Within B3LYP-D4/C-PCM, the second intermediate in the aqueous cleavage of the Si-Si bond of SiH2(OH)-SiH2PH2 (a cluster model of phosphorus-doped silicon) by OH⁻ (3 further explicit waters, etchant at 1 mol/L, associative path; at this point: with the bond broken and a new group on the center) is found to have a Si–Si distance to the leaving group of 4.119 Å.
Within ωB97X-D3(BJ), gaseous Si(SiH3)Cl3 (name: trichloro(silyl)silane) is found to have a silicon–silicon distance of 2.315 Å, a distance between the central Si atom and a coordinating Cl atom of 2.038 Å, a Cl-Si-Cl angle (at the central atom) of 108 degrees and a Cl-Si-Si angle (at the central atom) of 111 degrees.
Within B3LYP-D4/C-PCM, the first transition state in the aqueous oxidation of the Si-Si bond of SiH2(OH)-Si(SiH3)2GeH3 (a cluster model of SiGe) by HO2⁻ (3 further explicit waters, etchant at 1 mol/L, multistep oxidation; at this point: Si-O forms) is found to have a Si–Si distance to the leaving group of 2.353 Å, an imaginary frequency magnitude of 53 1/cm, a Si···O distance for the bond being formed of 2.274 Å and an entering group–reaction centre–leaving group angle of 81 °.
the intermediate in the aqueous oxidation of the Si-Si bond of SiH3-SiH3 (a cluster model of silicon) by H2O2 (3 further explicit waters, etchant at 1 mol/L, multistep oxidation; at this point: adduct) was studied in B3LYP-D4/C-PCM, where its Si–Si distance to the leaving group equals 2.347 Å, its Si–O bond distance (new bond) equals 2.096 Å and its ∠(new ligand–central atom–leaving group) equals 90 °.